Simulation summary

[ωB97M-V//ωB97X-D3(BJ)] gaseous AcOnBu, name: butyl acetate (remark: the ion is at best metastable): C 2p character of the excess-electron orbital in the fragmented anion = 95 %, r.m.s. radius of the captured electron's orbital in the anion after dissociation = 1.3 Å
[ωB97M-V//ωB97X-D3(BJ)] gaseous AuMe3(PMe3), name: trimethyl(trimethylphosphine)gold (remark: the ion is at best metastable): C 2p character of the excess-electron orbital in the fragmented anion = 50 %, Au 5d character of the excess-electron orbital in the fragmented anion = 19 %, Au 6s character of the excess-electron orbital in the fragmented anion = 15 %, C 2s character of the excess-electron orbital in the fragmented anion = 7 %, excess-electron orbital weight outside the occupied shells of the isolated atoms (dissociated anion) = 7 %, r.m.s. radius of the captured electron's orbital in the anion after dissociation = 2.1 Å
[ωB97M-V//ωB97X-D3(BJ)] gaseous Mo(CO)5(OH2), name: aquapentacarbonylmolybdenum: C 2p character of the excess-electron orbital in the fragmented anion = 42 %, O 2p character of the excess-electron orbital in the fragmented anion = 20 %, Mo 4d character of the excess-electron orbital in the fragmented anion = 20 %, excess-electron orbital weight outside the occupied shells of the isolated atoms (dissociated anion) = 6 %, r.m.s. radius of the captured electron's orbital in the anion after dissociation = 2.2 Å
[ωB97M-V//ωB97X-D3(BJ)] gaseous CH2ClBr, name: bromochloromethane: C 2p character of the excess-electron orbital in the fragmented anion = 83 %, Cl 3p character of the excess-electron orbital in the fragmented anion = 14 %, r.m.s. radius of the captured electron's orbital in the anion after dissociation = 1.3 Å
[ωB97M-V//ωB97X-D3(BJ)] gaseous SiF3(OtBu), name: (tert-butoxy)trifluorosilane: C 2p character of the excess-electron orbital in the fragmented anion = 71 %, H 1s character of the excess-electron orbital in the fragmented anion = 26 %, r.m.s. radius of the captured electron's orbital in the anion after dissociation = 1.6 Å